free-standing HfO2 slab (parent phase: polar orthorhombic Pca21, orientation: (111), cation layers: 8), top and bottom surfaces each with 4 adsorbed H2O per 45 Å² cell, polar direction c by r2SCAN+rVV10 (remark: not checked against measurements; some molecules are loosely bound and turn easily; sensitive to the arrangement of H; the k-mesh can miss a band edge) -> electron affinity from the bulk CBM at the positive polar surface -0.69 eV, electron affinity of the P− face measured from the bulk EC 2.49 eV
substrate-free Hf0.5Zr0.5O2 film 8 cation layers thick, cut parallel to the (110) plane of the monoclinic P21/c crystal, alternating Hf and Zr planes, 5 H2O adsorbed per 38 Å² cell on each surface by one-shot HSE06 on r2SCAN+rVV10 orbitals and geometries (remark: not checked against measurements; some molecules are loosely bound and turn easily; sensitive to the arrangement of H; the k-mesh can miss a band edge) -> E_vac − E_CBM(bulk) at the surface with the higher vacuum level 2.07 eV, EA (bulk band edge, lower-vacuum-level surface) 1.83 eV
anatase TiO2 (001) (bulk I41/amd, free-standing slab, 10 cation layers), bare surfaces by one-shot HSE06 on r2SCAN+rVV10 orbitals and geometries (remark: not checked against measurements; one-shot gaps come out too wide in this compound; the k-mesh can miss a band edge) -> mean electron affinity of the two faces 3.84 eV, theoretical E_gap (counting any surface states) 3.65 eV
free-standing ZrO2 slab (parent phase: polar orthorhombic Pca21, orientation: (101), cation layers: 8), 1 by 2 cell, polar axis c, positive face gains 1 F⁻ and negative face has as many O swapped out for F per 74 Å² cell by r2SCAN+rVV10 (remark: not checked against measurements; the k-mesh can miss a band edge) -> electron affinity from the bulk CBM at the positive polar surface 3.01 eV, electron affinity of the P− face measured from the bulk EC 3.12 eV